{"compound": "CaGe2O5", "space_group": "P-1", "system": "element: Ca, temperature: 1000, vacancies: 2", "method": "PET-MAD, by classical dynamics", "remark": "an upper limit", "log10 of Ca's tracer diffusion coefficient (or its upper limit) at 1000 K with 2% of its sites empty, in dynamics under a universal potential [cm²/s]": -7.44, "log10 of Ca's ionic conductivity (or its upper limit) at 1000 K with 2% of its sites empty, in dynamics under a universal potential [S/cm]": -2.55}
{"compound": "ordered Mg₀.₈Zn₀.₂Se", "space_group": "R3m", "system": "selenium-site lead (PbSe)", "method": "r²SCAN+rVV10, against HSE06's band edges", "defect's donor level, below the conduction-band bottom [eV]": 1.30, "defect's acceptor level, above the valence-band top [eV]": 2.34, "defect's deepest level, from the nearer band edge [eV]": 1.30}
{"compound": "Ca₃As₂", "space_group": "R3̄c", "method": "r2SCAN", "bulk modulus [GPa]": 40}
{"compound": "ScZr₅N₄", "space_group": "C2/m", "method": "PBEsol", "bulk modulus [GPa]": 179}
{"compound": "Sc₂HfN (001)", "space_group": "Immm", "method": "r²SCAN+rVV10", "work function [eV]": 3.35}
{"compound": "sulphotsumoite (Bi₃Te₂S)", "method": "r²SCAN+rVV10", "net moment [μB per atom]": 0.00}
{"compound": "InIr₂O₆", "space_group": "P2₁/m", "method": "r2SCAN", "energy of formation [eV per atom]": -1.06}
{"compound": "tetragonal CrB", "space_group": "I41/amd", "method": "r2SCAN", "density [g/cm³]": 6.33, "energy above competing phases [meV/atom]": -60, "cohesive energy [eV/atom]": 5.26, "states at Fermi level [per eV per atom]": 0.47, "lab value": "density = 6.2 g/cm³ (tetragonal)"}
{"compound": "SrLaN2", "space_group": "C2/m", "method": "HSE06", "theoretical band gap [eV]": 0.00}
{"compound": "Ta₅Re₃", "space_group": "P4/mmm", "method": "r²SCAN+rVV10", "bulk modulus [GPa]": 278}
{"compound": "alpha-SnS", "space_group": "Pnma", "system": "neutral S vacancy", "method": "r²SCAN+rVV10", "change of the net moment by a vacancy [μB]": 0.00}
{"compound": "Pd₂Au₅Zn (201)", "space_group": "Pbam", "method": "r2SCAN", "remark": "on (201), S next to Pd and Zn, H to Au and Pd", "energy of H2S's fragments side by side in r2SCAN [eV]": -0.79}